When Zr4GaSnN2 in P-6m2 is calculated with hybrid DFT (HSE06) (remark: doubtful: it includes the strain energy of another functional's geometry), the formation energy is -1.23 eV/atom.
When AsTi in P-6m2 (-1% biaxial strain in the (0001) plane) is calculated with TPSS, the volume is 17.3 Å³/atom.
When Ba2CrNbO6 in Fm-3m is calculated with hybrid DFT (HSE06) (remark: not the ground state), the formation energy is -2.88 eV/atom.
When Ag2MgPd3 in P-3m1 is calculated with hybrid DFT (HSE06), the computed band gap is 0.00 eV.